First-principles data

formula; space group; system; observed; theory; remark; result
lithium silver oxide (LiAg3O2); Ibam; point defect Zn_Li, 1-in-4 replacement; -; DFT-PBEsol; -; "a-axis lattice constant 5.969 angstrom; lattice constant b 9.927 angstrom; c 5.655 angstrom; average nearest-neighbor distance at the 4-coordinate dopant site 2.009 angstrom; change in cell volume per atom 2.408 %"
titanium vanadium silicide (TiVSi4); P21/m; -; -; DFT (LDA); -; density of states within about 0.4 eV of the Fermi energy 0.517 states/eV per atom
Ni2GeSi; Pmc21; -; -; PET-OMat-S (machine-learned potential); -; bulk elastic modulus 148 GPa
t-HfO2; -; (1 0 0) surface, slab thickness = 3.5 Å; HfO2 (phase not stated): electron affinity = 2.5 eV; DFT (LDA); -; conduction band minimum below the vacuum level 2.57 eV
TaW2CN2; Amm2; (0 1 0) surface, slab thickness = 4.4 Å; -; r2SCAN+rVV10; doubtful: it includes the strain energy of another functional's geometry; surface formation energy 3.32 J m-2
Cu3Ni intermetallic; Pm-3m; (1 1 1) surface, slab thickness = 4.1 Å; -; EAM (force field); -; surface formation energy 2.27 J m-2
sodium lithium aluminum sulfide (NaLiAl2S4); P3m1; -; -; PET-MAD-S 1.6 (machine-learned potential); -; atomic volume 21.5 Å³ per atom
In3GaSe3S; P3m1; neutral point defect Va_In (site 1 of 3), 32-site supercell, all Δμ = 0 relative to the elemental phases; -; PET-OMat-S+D3(BJ) (machine-learned potential); -; formation energy E_f 2.33 eV